First-principles data

Compound; Case; Functional; Remark; Result
bare α-Al2O3(0001); etch step CH3Cl(g) → CH3 (on 1 O) + Cl (on 1 Al), with the surface's O-Al and O-Al formed (CH3Cl breaking its C-Cl bond), 1.37 nm² cell; r2SCAN+rVV10; -; "Bader charge of the reacting O atom at the transition state -1.58 e; Bader charge of the reacting Al atom at the transition state 2.56 e; Bader charge of the reacting C atom at the transition state 0.07 e; Bader charge of the reacting Cl atom at the transition state -0.65 e"
Ru(10-10) with 1.1×10¹⁴ O/cm² on its terrace; etch step *Ru + *O → RuO(g) (the Ru is an adatom, and takes O from the terrace), 0.92 nm² slab cell; r2SCAN+rVV10; "a structure isn't fully relaxed; its electronic state is in doubt; r2SCAN+rVV10's magnetism here may be an artefact"; Bader charge of the reacting O atom at the transition state -0.95 e
a-SiO2 with F at an areal density of 4.1 × 10¹⁴ cm⁻²; "etch step (*O)SiF3 + CHF3(g) → *OCHF2 + SiF4(g) (CHF3 breaking the last Si-O back bond; once the site has reacted with 2 HF), reaction site: Si, initial bonds to F: 1.56, 1.57 and 1.57 Å, to O: 1.60 Å, bond broken: 1.60 Å, cell area: 1.45 nm²"; r2SCAN+rVV10; "one patch of a glass that a learned potential made; one site of one small amorphous model; the surface is metastable, as it has a lower form; charges from the smooth valence density"; "Bader charge of the reacting O atom at the transition state -1.55 e; Bader charge of the reacting Si atom at the transition state 3.31 e; Bader charge of the reacting C atom at the transition state 1.70 e; Bader charge of the reacting F atom at the transition state -0.83 e"